[hybrid DFT (HSE06)] alpha-quartz SiO2 (space group P3_221), substitutional palladium impurity at the silicon site (Pd_Si), charge-state-specific ground-state geometry (remark: the spin is unsure; not checked against measurements): relaxation volume (charge 0) = 4.6 Å³
[LAK on r²SCAN geometries] InGaZnO4 in a low-density amorphous state at 5.24 g/cm³, In atom (bonded to 5 O; 3.74 Å from the defect) at an O vacancy (charge +2; the missing O was bonded to 2 Ga and 1 Zn; nearest metals Zn at 2.8 Å, Ga at 3.0 Å, Ga at 3.1 Å, Ga at 3.1 Å and Zn at 3.1 Å) (remark: such values missed their lab check, which had only other elements; a learned potential made the glass; includes a lasting rearrangement of the glass): quadrupole coupling C_Q of ¹¹⁵In = -328 MHz
[rev-vdW-DF2] bare (100) surface of TiN, ordered monolayer of the amine C12H27N (R-NH2 → RNH2*, R = dodecyl), coverage 3.2 molecules nm⁻², 2 per surface cell (remark: this kind of calculation missed its lab check): monolayer thickness (from the uncoated surface's top atom to the molecules', not counting H) = 10.4 Å
[B2GP-PLYP-D3(BJ)//ωB97X-D3(BJ)] the gas-phase dissociative ionization e⁻ + NClBr → NCl + Br⁺ + 2 e⁻ (remark: not checked against measurements): thermochemical threshold energy at 0 K = 13.03 eV